First-principles data

| Crystal | Symmetry | System | Functional | Remark | Result |
|---|---|---|---|---|---|
| NiCl adsorbed on Ni/Si-terminated NiSi(111) precovered with 3.5 N(CH3)2 per nm² | - | 1.16 nm² cell | rev-vdW-DF2 | this method missed its lab check on clean surfaces | formation energy referenced to solid Ni and gas-phase HCl and H2 -1.52 eV; shift in adsorption energy vs. the clean surface (positive if weaker) 0.38 eV |
| a Si dangling bond (backed by two Si and one O) near the interface of HfO2/SiO2 on Si(001) (model 2) | - | 0.5 Å into the Si from interface 1, the upper (001) face of Si against SiO2, total charge 0, reaction: Si• + HF → Si-F + H | r2SCAN+rVV10 + transition-state theory with a kT/h prefactor | one path at one site in one model; the released atom ends up bonded, not free; not checked against measurements | log10 k_−1 (k_−1 in s⁻¹, reverse step, ZPE-corrected) at 125 °C -24.4; log10 k_−1 (k_−1 in s⁻¹, reverse step, ZPE-corrected) at 400 °C -8.9 |
| titanium monosilicide | Pnma, orthorhombic | random substitution of silicon by titanium, 12.0 per 100 lattice sites, or 24% of the Si sites, begun with parallel moments, atoms at rest, averaged over directions, two spin channels in parallel | r2SCAN + Kubo-Greenwood on PBEsol geometries | spin mixing could raise it; may be somewhat high, as the method gives the perfect crystal a resistivity too; the host has few or slow carriers, so it may be off severalfold; some moments ended antiparallel, which may not be the lowest order; the lattice partly rebuilt itself on relaxing; a cell changed shape, which a film might not allow; this functional tends to overestimate metals' moments; relaxed without spin | residual electrical resistivity 193 μΩ·cm; ρ_res/c (c = defect concentration) 16 μΩ cm per % of sites |
| hydrolysis of Si-O in SiF3-OGe(OH)3 by H2O with H3PO4 assistance, in water, cluster model of the SiGe oxide | - | 3 further explicit waters, etchant at 1 mol/L, associative path | ωB97M-V/C-PCM//B3LYP-D4 | this method missed its lab check | log10 of the pseudo-first-order Eyring rate constant per bond in s⁻¹ at 25 °C and 1 mol/L etchant 4.8 |
| clean Mo(110) surface | - | C atom (bonded to O and Co) of intact adsorbed Co(CO)3(NO), coverage 0.89 per nm² | PBEsol ΔSCF on r2SCAN+rVV10 geometries | not checked against measurements | C 1s BE shift (adsorbate-free surface WF added, ref. C bound to O and Co in Co(CO)3(NO) gas) -3.23 eV |
| N5 Ta4 | I4/m, tetragonal | diffusion of interstitial C, on the way C takes a site of N and pushes that atom out | r2SCAN | not checked against measurements | activation barrier for 3D migration neglecting zero-point vibrational energy 4.06 eV; ZPE-corrected migration barrier for 3D diffusion 4.03 eV |
| the reaction SiCl4* → SiCl3* + Cl* on Si/Ti-terminated Ti5Si3(0001) | - | - | harmonic transition-state theory on optB88-vdW//rev-vdW-DF2 | the same calculation in rev-vdW-DF2 missed its lab check on barriers; the program warned about an electronic state; the barrier may be too low, as DFT didn't follow the whole path | log10 of the rate constant of the forward reaction in s⁻¹ at 200 °C 12.3; log10 of the rate constant of the forward reaction in s⁻¹ at 300 °C 12.3; log10 of the rate constant of the forward reaction in s⁻¹ at 400 °C 12.3; log10 of the backward rate constant in site⁻¹ s⁻¹ at 300 °C and unit coverages -7.8; base-10 logarithm of the reactive sticking coefficient at 300 °C 0.0 |
| cobalt | Fm-3m, cubic | pair of substitutional copper (replacing cobalt) and interstitial oxygen atoms, 108-site supercell, 2.00 Å apart, sharing 4 host neighbours, O beside 5 Co | r2SCAN | not checked against measurements; r2SCAN overstates cobalt's moment | binding energy of the complex (positive if association is favoured) -0.016 eV |
| α-cristobalite SiO2(101) with 4.9 single silanols per nm² | - | reaction O-SiHMe(OEt)* + O3 → O-SiMe(OEt)(OOOH)* (oxidant's insertion; following O-H* + SiHMe(OEt)2 → O-SiHMe(OEt)* + EtOH; the grafted Si is bonded to one O of the surface), 1.63 nm² cell | HSE06-D3(BJ)//r2SCAN+rVV10 | not checked against measurements; one determinant describes ozone poorly | surface reaction barrier from the adsorbed reactant, E_act 0.37 eV; ETS relative to separated reactants 0.17 eV; Ea,rev 4.01 eV; ΔE‡_overall, largest rise from any state to a subsequent one 0.37 eV |
| titanium trialuminide | I4/mmm, tetragonal | Sb replacing Al, the lowest of the inequivalent sites | RPBE on r2SCAN geometries | not checked against measurements | dissolution energy of Sb with elemental bulk Sb and Al as reference states 0.36 eV |
| P solute at the coincidence interface between Ru(0001) and Ti(0001) | - | one solute atom per 1.01 nm², matched at 16:13 surface cells, rotated by 13.9°, Ti strained by 2.2% and 2.2% | RPBE | the same calculation in r2SCAN missed its lab check; an idealized interface, with no sites tried inside the Ti; a lower structure may exist; the conductor would break within itself first | Rice-Wang ΔW_sep per solute, solute retained on the cleaved Ru surface (< 0 embrittling) -1.00 eV |
| rupture of the silicon–oxygen bond of the low-k organosilicate model compound Si(CH3)2(OH)-OSiH3 by the H2PO4⁻ anion in an aqueous medium | - | 3 further explicit waters, etchant at 1 mol/L, associative path | ωB97M-V/C-PCM//B3LYP-D4 | this method missed its lab check; the change with temperature is unreliable | log10 of the pseudo-first-order Eyring rate constant per bond in s⁻¹ at 80 °C and 1 mol/L etchant -4.7; log10 of the pseudo-first-order Eyring rate constant per bond in s⁻¹ at 160 °C and 1 mol/L etchant -3.3 |